With r²SCAN+rVV10, we obtain for one Xe atom in hydrogenated amorphous silicon carbonitride (SiCN:H) with 21% H (modelled as Si46N32C26H28) (at one cell's bottleneck, centred 2.21 Å from the nearest atom of the undisturbed glass, closest contact Xe to H 2.54 Å) (remark: the glass is a bond-switching model; bonds of the glass change; the gas only turns or shifts at the saddle) a hop length d over the migration barrier of 0.2 Å, a net displacement of the most displaced host atom in the barrier-crossing event of 2.0 Å, a saddle-point energy of that single hop relative to its higher-energy endpoint (lower-precision settings) of 1.72 eV and a diffusion barrier of that individual hop from its more stable site, with coarser settings of 2.81 eV. Calculations on one CO2 molecule in densified a-SiO2 (diffusion bottleneck of a single cell, in an Si8O8 ring, centered 2.11 Å from the closest atom of the guest-free glass, closest contact d(C–O) = 2.43 Å) with r²SCAN+rVV10 (remark: the glass is a bond-switching model; a lower path may be missing) yield a hop length d over the migration barrier of 4.6 Å, a net displacement of the most displaced host atom in the barrier-crossing event of 0.6 Å, a saddle-point energy of that single hop relative to its higher-energy endpoint (lower-precision settings) of 0.60 eV and a diffusion barrier of that individual hop from its more stable site, with coarser settings of 2.48 eV.